Calculated properties

Formula & Case & Method & Remark & d(C_ads–Ru_surf), shortest [Å] & d(I_ads–Ru_surf), shortest [Å] & Largest C-H bond length inside the adsorbate [Å] & Carbon–carbon bond length in the adsorbate [Å] & d_C–I of the adsorbed species [Å] \\
\hline
CH2CH2I on Ru(0001) with 4.9 preadsorbed I atoms per nm² & slab area 1.02 × 10⁻¹⁴ cm² per cell & rev-vdW-DF2 & an adsorbed state may be short-lived & 2.23 & 2.66 & 1.10 & 1.47 & 2.33 \\